First-principles data

9-micron 2H-C at a doping level of 2e15/cm³ by DFT-PBEsol -> energy above the binaries 22.8 meV per atom